Calculated properties

HfVN2 (P4/mmm)
functional: MACE-MPA-0 (machine-learned potential)
elastic stiffness coefficient c44: 82.79 GPa
Poisson's ratio ν_H in the Hill approximation: 0.307
polycrystalline longitudinal sound velocity: 6.108 km/s
isotropic aggregate V_S: 3.224 km/s
Debye temperature from elastic constants: 490.4 K